* In<sub>6</sub>GaBi<sub>2</sub> (Amm2): r²SCAN+rVV10 absorption of a small sphere in water (400 to 700 nm) 7.0 μm²/μm³, absorption of a small sphere in water (700 to 1350 nm) 2.1 μm²/μm³
* SrInSnBi (Pmmm): r²SCAN+rVV10 absorption of a small sphere in water (400 to 700 nm) 13 μm²/μm³, absorption of a small sphere in water (700 to 1350 nm) 2.8 μm²/μm³
* SrNiZn2 (R-3m): DFT (r2SCAN) absorption of a small sphere in water (400 to 700 nm) 27 μm²/μm³, absorption of a small sphere in water (700 to 1350 nm) 5.0 μm²/μm³
* Sn<sub>2</sub>TeS (R-3m): r²SCAN+rVV10 absorption of a small sphere in water (400 to 700 nm) 8.3 μm²/μm³, absorption of a small sphere in water (700 to 1350 nm) 1.8 μm²/μm³